Simulation summary

Q: What does r²SCAN+rVV10 give for the TlHg₃Cd₃GeAs₃S₁₂ (0001) surface (space group R3, #146)?
A: The surface formation energy is 0.53 J m⁻².